[r²SCAN on r²SCAN+rVV10 geometries] hydroxylated monoclinic HfO2(001) surface (7.6 bridging OH/nm²), O atom (in ClMoO2; bonded to Mo) of the adsorbed product of the step O-H* + MoO2Cl2 → O-MoO2Cl* + HCl, adsorption density 0.95 nm⁻² (remark: the product may have lower forms): initial-state Bader charge of O (no core hole) = -0.78 e, q_Bader(O) with the core hole (hole charge included) = -0.51 e, Bader electrons gained by the adsorbate upon core-hole creation (overestimates the charge transfer) = 0.41
[r²SCAN on r²SCAN+rVV10 geometries] hydroxylated α-quartz SiO2(0001) (9.7 geminal OH/nm²), surface O atom (bonded to H and Si, and to Hf of the adsorbate; donating an H bond to O; 0.1 Å above the adsorbate-free surface's top heavy atom) beside the adsorbed product of the step O-H* + HfCl4 → O-HfCl3* + HCl, adsorption density 0.70 nm⁻² (remark: the product may have lower forms): initial-state Bader charge of O (no core hole) = -1.50 e, q_Bader(O) with the core hole (hole charge included) = -0.93 e